DFT results

In2Al2N3P (Pm), neutral N vacancy (site 1 of 3), 32-atom cell
functional: r2SCAN
density of states within about 0.4 eV of the Fermi level: 0.116 states/eV per atom

IrMoTaTi, (110) slab, ≈9 Å thick, Ir → Ni substitution at the outermost Ir sites
functional: HSE06
calculated band gap: 0.00 eV

Mg2Rh3Ge2 (R-3m), (10-11) surface, 7.2 Å film
functional: r2SCAN
work function: 4.32 eV

Ga8TeSe5S2 (No. 156), neutral S-on-Ga antisite defect (site 7 of 8), 48-atom host supercell
functional: PBEsol+D3
remark: doubtful: the moment doesn't fit the electron count, so bands are partly filled on this k-mesh
net spin moment of the cell: 0.795 μB
largest spin moment on one atom: 0.261 μB

BaMnWO6 (P312)
functional: PBEsol
lowest optical phonon at the zone centre (negative if imaginary): 65.08 cm⁻¹

PtCaH4, (001) slab, thickness t ≈ 10 Å (ordered-cell indices), Cl substitution at the outermost H sites
functional: HSE06
remark: doubtful: this k-mesh is coarse for a metal
work function: 4.41 eV

Zn3Cu2Y (No. 191), Gd replacing Y, 1 in every 6 substituted
functional: PBEsol
lattice constant a: 5.081 Å
lattice constant c: 4.122 Å
mean distance from the doped site to its 18 nearest neighbours: 3.163 Å
change in volume per atom: 0.190 %

Pd4Cu3In2 (C2/m), (100) surface, 8.0 Å film
functional: r2SCAN
mean distance to the nearest neighbour: 2.595 Å
distance between the film's outermost nuclei: 6.950 Å
shortest distance between two atoms: 2.384 Å